With r2SCAN on HSE06 geometries, we obtain for N incorporated on the O sublattice neighboring N incorporated on the O sublattice in m-O2Zr (charge -1, spin 1/2, on the O site with 4 Zr at a mean 2.21 Å and the O site with 4 Zr at a mean 2.21 Å, about Ci symmetry, nucleus: Zr with 5 O at 2.07 to 2.30 Å and 2 N at 2.12 to 2.26 Å, 2.12 Å from the atom with the most spin, mean of 2 alike) (remark: this charge is never the stable one) a net unpaired spin inside the atomic Voronoi polyhedron of 0.002 electrons.

Calculations on the band of the skeletal bend at CH bonded to two C and Si (mixed with the skeletal bend at CH bonded to two C; the higher in wavenumber of 2 such; one mode per cell) at the reacting site after the step Si-H* + CoCp2 → Si-C5H5* + CoH(C5H5) on hydrogen-terminated silicon (100)-(2×1) with one hydrogen atom at each end of every dimer (1.2 nm² surface cell) with rev-vdW-DF2 (remark: not checked against measurements; the product may have lower forms) yield a surface-normal component of the infrared intensity per cell of 0.1 km/mol.

With RPBE, we obtain for BaO3Ti [No. 99] (tetragonal perovskite structure, tensile loading in the [101] direction, all other stress components relaxed) (remark: the same calculation in r2SCAN missed its lab check; in r2SCAN the structure is unstable, or nearly so, even before it's strained; the structure may change to another form before the highest stress; the functionals may not fail in the same way; earlier instabilities weren't tested; the crystal gives way abruptly) an ideal tensile strength σ_ideal at the first Cauchy stress maximum of 2.57 GPa.

Calculations on the surface reaction Al(CH3)3(ads) + WO2Cl2(ads) → Al(CH3)3Cl(ads) + WO2Cl(ads) on W(110) with harmonic transition-state theory on optB88-vdW//rev-vdW-DF2 (remark: the same calculation in rev-vdW-DF2 missed its lab check on barriers; a pose with a barely broken bond is lower; close to its periodic image, so may depend on the cell's size; only an estimate, as no saddle converged; further bonds break past the saddle) yield a log10 of the site-normalized forward rate constant in s⁻¹ at unit coverages, 200 °C of -5.2, a log10 of the site-normalized forward rate constant in s⁻¹ at unit coverages, 300 °C of -2.0 and a log10 of the site-normalized forward rate constant in s⁻¹ at unit coverages, 400 °C of 0.3.

Calculations on an F atom (in F6Mo; bonded to Mo; accepting an H bond from O; one of 4 alike) of reacted MoF6 (turned into F6MoO (with O from the slab, on Ga)) on (3OH + H2O)/GaN(0001) with one adsorbate on each top-layer Ga (surface coverage 0.95 nm⁻²) with r2SCAN ΔSCF on r2SCAN+rVV10 geometries (remark: not checked against measurements; the slab has an unscreened polarization field; the surface is metastable, as it has a lower form; other products may be lower) yield a F 1s binding energy shift relative to F bonded to Mo in gas-phase MoF6 of -3.28 eV, a F 1s CLS in the initial-state approximation, relative to F bonded to Mo in isolated MoF6 molecules of -2.11 eV and a final-state term of ΔBE(F 1s) vs. gas-phase MoF6 (reference F bonded to Mo) of -1.17 eV.

Calculations on ZrAl3 [I4/mmm] (D023 structure, in tension along [001], other stresses relaxed) with PBEsol (remark: not checked against measurements; in r2SCAN an instability sets in before the peak) yield an engineering strain at the peak of the tensile stress–strain curve of 18.8 %.

With LDA, we obtain for rutile-type TiO2 with 2 substitutional Al on the Ti sublattice and 1 vacancy on the O sublattice per 8-formula-unit cell (lowest-energy arrangement considered, (101) film with in-plane lattice parameters fixed to those of RuO2, SG P1) (remark: not checked against measurements; the film keeps a shear from its dopants' order) an in-plane film strain due to the basal lattice mismatch (positive if tensile) of -1.63 % and an ε_in-plane imposed through lattice constant c (tensile strain positive) of 5.13 %.

With harmonic transition-state theory on r2SCAN+rVV10//rev-vdW-DF2, we obtain for the reaction Pt(CH3)2(Cp)* → Pt(CH3)2* + (Cp)* on Pt(111) (remark: the same calculation in rev-vdW-DF2 missed its lab check on barriers; an adsorbate's ring lies on the surface, and has nearly left its metal) a log10 k_f(200 °C) in s⁻¹ of 8.8, a log10 k_f(300 °C) in s⁻¹ of 9.6 and a log10 k_f(400 °C) in s⁻¹ of 10.3.

Calculations on regular Ga–O bond, near-interface, SiO2 on GaN polar faces (0.0 Å into the GaN from interface 1, the Ga face, (0001), of GaN against SiO2, total charge 0, reaction: Ga-O + H2O → Ga-OH + H-O) with HISS (remark: one path at one site in one model; the end is hardly a minimum; not checked against measurements) yield a reverse barrier of 0.02 eV and an E_FS − E_IS of 0.15 eV.

With RPBE on r2SCAN geometries, we obtain for Pt incorporated on the W sublattice in CW [No. 187] (remark: not checked against measurements) a defect formation energy of dissolved Pt, chemical potentials fixed by bulk Pt and bulk W of 3.22 eV.

With PBEsol + defect scattering theory, we obtain for C in an interstitial position neighboring a vacant Rh site in Rh2Si [No. 62] (Rh vacancy at Wyckoff 4c, nearest Si neighbor at 2.39 Å) (remark: not checked against measurements) a direction-averaged residual resistivity per atomic percent in the dilute limit of 61.4 μΩ cm per at.%.

Calculations on Ga on Sn's site next to In on Sn's site in rutile SnO2 [P42/mnm] (charge -1, spin 1/2, about Cs symmetry, nucleus: Sn with 6 O at 2.04 to 2.07 Å, 4.78 Å from the atom with the most spin) with HSE06 (remark: the isotropic part lacks core polarization) yield a smallest-magnitude principal value of the ¹¹⁹Sn hyperfine tensor of 13.3 MHz, a principal ¹¹⁹Sn hyperfine coupling constant of intermediate magnitude of 13.3 MHz and a tin-119 hyperfine tensor eigenvalue with the largest absolute value of 14.5 MHz.

Calculations on three-step thermal ALD of Co on Co(0001) with cobaltocene, O2 and CH3OH dosed in that order (doses: 10 Pa for 2 s then 100 Pa for 10 s then 100 Pa for 10 s, with 5 s purges) with a mean-field microkinetic model on r2SCAN+rVV10//rev-vdW-DF2 (worse than guessing on published processes) (remark: this model missed its lab check; the model has no sink for the precursor's carbon, so any that stays limits growth; saturation is unsure, as dense layers rebuild the surface) yield a minimum temperature of the ALD window, scanned from 50 to 400 °C of 250 °C.

Calculations on the etch step (*N)2(*NH)SiF + HF(g) → (*N)2SiF2···*NH2 (HF adding across the Si-N back bond (to *NH)) on amorphous Si3N4 with surface concentrations [F] = 4.3 nm⁻² and [NH] = 4.3 nm⁻² (at the Si initially bonded to F (1.59 Å) and three N (1.69, 1.80 and 1.84 Å), 1.16 nm² cell) with r2SCAN+rVV10 (remark: this method missed its lab check on barriers; its edge-sharing tetrahedra may be unusually reactive; one patch of a glass that a learned potential made; one site of one small amorphous model; the surface is metastable, as it has a lower form) yield a barrier height ΔE‡ above the adsorbed pre-reaction complex of 1.69 eV and a TS energy relative to isolated reactants of 1.19 eV.

Calculations on CHOH on Cl/Ru(0001) at an Cl precoverage of 5.9 atoms/nm² (supercell area of 1.02 nm²) with rev-vdW-DF2 (remark: an adsorbed state may be short-lived) yield a d_min(C–Ru), adsorbate C to surface Ru of 2.04 Å, a d_min(O–Ru), adsorbate O to surface Ru of 2.19 Å, a C-H bond length of the adsorbed species of 1.10 Å, a C-O bond length of the adsorbed species of 1.46 Å and an O-H bond length of the adsorbed species of 0.98 Å.

With transition-state theory with Eckart tunneling on PW6B95-D3(BJ)//ωB97X-D3(BJ), we obtain for the gas-phase oxidative addition Ir(MeC(NMe)2)(CO)2 + SiH2Cl2 → Ir(MeC(NMe)2)(SiH2Cl)Cl(CO)2 (Me-amd: N,N'-dimethylacetamidinate) (remark: the same calculation in ωB97M-V missed its lab check on rates; may be far slower at low pressure) a log₁₀ of the rate coefficient in cm³ molecule⁻¹ s⁻¹ at 100 °C in the high-pressure limit of -25.8, a log₁₀ of the rate coefficient in cm³ molecule⁻¹ s⁻¹ at 200 °C in the high-pressure limit of -23.7, a log₁₀ of the rate coefficient in cm³ molecule⁻¹ s⁻¹ at 300 °C in the high-pressure limit of -22.3 and a log₁₀ of the rate coefficient in cm³ molecule⁻¹ s⁻¹ at 400 °C in the high-pressure limit of -21.2.

Calculations on Au incorporated on the Al sublattice in 2H-AlN (charge +1, spin 3/2, about C3v symmetry, nucleus: Al with 4 N at 1.88 to 1.89 Å, 3.14 Å from the atom with the most spin, mean of 3 alike) with HSE06 (remark: the isotropic part lacks core polarization) yield an isotropic component of the aluminum-27 hyperfine interaction of -3.05 MHz and a ²⁷Al anisotropic hyperfine constant b (A∥ = a + 2b) of 0.43 MHz.

With PBEsol ΔSCF on r2SCAN+rVV10 geometries, we obtain for a surface Cu atom (bonded to O, and to Cl of the adsorbate; 0.7 Å below the adsorbate-free surface's top heavy atom) beside reacted SiHCl3 (split into Cl2HSi (on Cu and O) and Cl (on Cu)) on pristine Cu2O(111) (surface coverage 0.81 nm⁻²) (remark: its lab check passed, but had no case like this; another termination may be more stable; the surface is metastable, as it has a lower form; includes a rearrangement of the slab; other products may be lower; less sure for a transition metal in a compound) a Cu 2p3/2 chemical shift referenced to the substrate's own Cu 2p3/2 line of 0.32 eV.

With HSE06, we obtain for S on O's site in HfZrO4 [Pc] (polar orthorhombic phase, Hf and Zr in alternate (001) planes, charge +1, spin 1/2, on the O site with 2 Hf and 1 Zr at a mean 2.11 Å, about C1 symmetry, nucleus: O with 2 Hf at 2.07 to 2.20 Å and 1 Zr at 2.17 Å, 2.6 Å from the atom with the most spin) (remark: this charge is never the stable one; the sign means little, as η is near 1) a ¹⁷O quadrupole coupling constant of -1.05 MHz and an asymmetry of the EFG tensor of 0.99.

With PBEsol on r2SCAN geometries, we obtain for K on Al's site in Ru2Al3 [I4/mmm] (the lowest of the inequivalent sites, rich limits set by the pure elements or spontaneous vacancies, ignoring other compounds) (remark: not checked against measurements) a solution energy of K under Ru-rich conditions, relative to bulk K of 5.31 eV and a solution energy of K under Al-rich conditions, relative to bulk K of 6.43 eV.

With r2SCAN+rVV10, we obtain for a short-circuited Mo(110)/wurtzite Al0.67Sc0.33N(0001)/Mo(110) capacitor (8 cation planes thick, ordered alloy with zigzag chains of the rarer cation, at +1% biaxial strain, bcc Mo strained to fit the film, abrupt single-domain model) (remark: not checked against measurements) an out-of-plane polarization at the film center normalized to the bulk value of 103 %.

With harmonic transition-state theory on RPBE//rev-vdW-DF2, we obtain for dissociative loss of I from Al(CH3CH(CH2)CH3)2I* to Al(CH3CH(CH2)CH3)2* + I* on Al/Cu-terminated η2-CuAl(001), with b < c < a a log10 k_f(200 °C) in s⁻¹ of 10.4, a log10 k_f(300 °C) in s⁻¹ of 10.8, a log10 k_f(400 °C) in s⁻¹ of 11.1, a 300 °C reverse rate constant per site at unit coverages, log10(k/s⁻¹) of 10.4 and a log10 of the reaction probability per gas-surface collision at 300 °C of -5.1.

With harmonic transition-state theory on r2SCAN+rVV10//rev-vdW-DF2, we obtain for SiH3CH3* → SiH2CH3* + H* on Co/Si-terminated CoSi(100) with 1.3 iPr-amd per nm² (1.56 nm² cell, iPr-amd: N,N'-diisopropylacetamidinate) (remark: the same calculation in rev-vdW-DF2 missed its lab check on clean surfaces' barriers; the slab's lower magnetic state isn't used) a 300 °C reverse rate constant per site at unit coverages, log10(k/s⁻¹) of 7.2 and a log10 of the probability of reaction per impinging gas molecule at 300 °C, provided the layer does not block it of 0.0.

With r2SCAN+rVV10, we obtain for Sc,F-codoped monoclinic Hf0.5Zr0.5O2 (P21/c) with Sc on 3.12% of cation sites and F on 1.56% of anion sites (fully relaxed, single Zr16Hf15ScO63F SQS) an effective coordination number around Sc of 6.8, a mean interatomic distance from Sc to its bonded neighbors of 2.146 Å, an effective coordination number around Hf of 6.7, a mean interatomic distance from Hf to its bonded neighbors of 2.127 Å, an effective coordination number around Zr of 6.7 and a mean interatomic distance from Zr to its bonded neighbors of 2.140 Å.